Computed values

Within PBEsol, Ti2Ni in Fd-3m (-1.2% uniaxial strain along [001]) is found to have a density of 5.952 g/cm³, a mean distance to the nearest neighbour of 2.497 Å, a shortest distance from Ti to its first shell of neighbours of 2.434 Å, a longest distance from Ti to its first shell of neighbours of 2.974 Å and a mean transverse strain of 0.440 %.